DFT results

HfZr (P-6m2, no. 187)
functional: Eliashberg theory (on r2SCAN's linear response, with PBEsol's spin-orbit correction)
Sommerfeld coefficient γ (r2SCAN, SOC-corrected where applicable): 4.56 mJ/(mol K²)
r2SCAN superconducting critical temperature from the anisotropic Eliashberg equations with any spin–orbit coupling (SOC) correction applied: 1.0 K
electron-phonon coupling constant λ: 0.48
isotropic Migdal–Eliashberg critical temperature: 0.7 K
clean-limit London penetration depth (r2SCAN, with any spin-orbit correction): 63 nm
intrinsic coherence length ξ0 (r²SCAN, SOC-corrected where applicable): 588 nm

GdRu3B2 (20-21) (P6/mmm, no. 191)
functional: r²SCAN
E_vac − EF: 3.84 eV

TiNb3C4 (Cmmm, no. 65)
functional: isotropic Eliashberg theory in r2SCAN
isotropic Migdal–Eliashberg critical temperature: 11.0 K

Gd5Ru2O12 (C2/m, no. 12)
functional: Meep, on r2SCAN with the gap of HSE06
wire grid polariser extinction ratio (ER) at 193 nm: 24.0 dB
transmittance of the wire-grid polarizer at 193 nm: 29 %

CdZnGe2P4 (I-4)
functional: G0W0 from r2SCAN (with r2SCAN's spin-orbit coupling added)
calculated smallest direct gap from G0W0 with spin-orbit coupling: 1.88 eV
calculated Eg,dir − Eg (G0W0+SOC): 0.01 eV

YPdZn (Pnma, no. 62)
functional: r²SCAN
modulus of rigidity (G): 25 GPa
Young's modulus: 70 GPa

Ti8O13 (R-3, no. 148)
functional: HSE
calculated E_gap: 0.53 eV

HfV3O9 (Cc, no. 9)
functional: r2SCAN+U
formation energy per atom: -2.69 eV atom⁻¹

ZnBeO2 (I-42d, no. 122)
functional: HSEsol
calculated smallest direct gap: 4.64 eV
ρ: 5.03 g/cm3
signed distance to the hull of all other phases (positive above): 48 meV per atom

hexagonal PdTe
functional: r2SCAN+rVV10
bulk modulus B: 111 GPa

Lu2Se2S (Immm)
functional: r2SCAN+rVV10
r2SCAN-BTE κl ∥ a at room temperature: 10.99 W m-1 K-1
κph(300 K) parallel to b from the Peierls–Boltzmann equation at the r²SCAN level: 8.99 W m-1 K-1
lattice contribution to the c-axis thermal conductivity at room temperature from Boltzmann transport theory at the r2SCAN level: 4.46 W m-1 K-1
κ-weighted median phonon MFP (r2SCAN, BTE, 300 K): 56.0 nm
r2SCAN-BTE orientationally averaged lattice thermal conductivity at room temperature in the isotopically pure limit: 8.24 W m-1 K-1
four-phonon contribution to the total scattering rate of heat-carrying phonons at room temperature (BTE, r2SCAN): 7.2 %

NiTeO4 (P21/c), (10-1) surface
functional: r2SCAN+U
E_surf: 1.14 J/m^2

W3B2 (010) (Cmmm, no. 65)
functional: r²SCAN
E_surf: 2.97 J/m^2

MgSiO3 post-perovskite
functional: r²SCAN
r2SCAN-BTE phonon thermal conductivity at room temperature, maximised over all directions: 25.45 W m-1 K-1

spinel MgCr2S4
functional: HSE
maximum phonon frequency ω_max at Γ (HSE06, no NAC): 387 1/cm
integrated molar absorption coefficient of the strongest IR line at the HSE06 level: 1509 km/mol per formula unit
total IR intensity per unit volume (HSE06): 18.21 km/mol per Å³
HSE06-calculated ratio of the strongest infrared line's strength to the summed strength of all lines: 63 %
position of the strongest IR peak (HSE06): 319 1/cm

Hf2Zr2C3 (C2/m), (101) surface
functional: r²SCAN
E_surf: 1.95 J/m^2

ordered In0.875Ga0.125As (F-43m, no. 216)
functional: r²SCAN
EPC constant λ at a p-type doping level of 0.1 holes/atom (r2SCAN): 0.29
Allen–Dynes log-average phonon frequency (0.1 holes/atom, r2SCAN): 11.2 meV
anisotropic Tc at a doping of 0.1 holes per atom (r2SCAN): 0.0 K
r2SCAN Tc for p-type doping of 0.1 holes per atom: 0.0 K

Ca6HfO8 (Fm-3m, no. 225)
functional: HSE
largest eigenvalue of the κl tensor at room temperature (HSE06 + BTE): 6.86 W m-1 K-1

CrSnSe3 (R-3, no. 148)
functional: r2SCAN+rVV10
κ-weighted median phonon MFP (r2SCAN, BTE, 300 K): 66.9 nm
four-phonon contribution to the total scattering rate of heat-carrying phonons at room temperature (BTE, r2SCAN): 9.0 %

NbAsO5 (C2/c, no. 15)
functional: r2SCAN+rVV10
magnetic moment per atom: 0.00 μB/atom

Hf5TaC6 (C2/m)
functional: r²SCAN
magnetic moment per atom: 0.00 μB/atom

Ca5Al2Bi6 (Pbam, no. 55)
functional: r²SCAN
volume per atom: 31.1 Å³/atom

CaMn(CO3)2 (R-3)
functional: r2SCAN+U
modulus of rigidity (G): 39 GPa
Young's modulus: 103 GPa

antiperovskite Yb3SnO (Pm-3m, no. 221)
functional: r²SCAN
magnetic moment per atom: 0.00 μB/atom